* 4H-CSi, W interstitial (Wᵢ), 4H polytype, charge +1, spin 1/2, about C3v symmetry, nucleus: Si with 4 C at 1.83 to 1.88 Å, 3.99 Å from the atom with the most spin, mean of 3 alike: DD-PBE0 on HSE06 geometries net spin on the atom (in its Voronoi cell) 0.007 electrons
* Si, Ga-Fe pair (Ga_Si–Feᵢ), charge 0, spin 3/2, about C3v symmetry, nucleus: Fe with 9 Si at 2.44 to 2.80 Å and 1 Ga at 2.49 Å, part of the defect and with the most spin: DD-PBE0 on HSE06 geometries net spin on the atom (in its Voronoi cell) 2.568 electrons
* β-N₄Si₃, Ta interstitial (Taᵢ), charge 0, spin 1/2, about S6 symmetry, nucleus: Ta with 6 N at 2.44 Å and 6 Si at 2.76 Å, part of the defect and with the most spin: PBEsol on HSE06 geometries net spin on the atom (in its Voronoi cell) 0.732 electrons